Compound  Case  Theory  Remark  Slope of the formation energy with tensile biaxial strain in the (001) plane (charge -1, Fermi level at the valence band top) [meV/%]  Slope of the formation energy with tensile strain under uniaxial stress along [100] (charge -1, Fermi level at the valence band top) [meV/%]
ferroelectric orthorhombic hafnium(IV) oxide  substitutional Sr impurity at the Hf site paired with a substitutional Sr impurity at the Hf site (SrHf–SrHf), in its lowest form at each charge  r2SCAN meta-GGA  the supercell may bias an open shell's anisotropy; not checked against measurements  -457  -100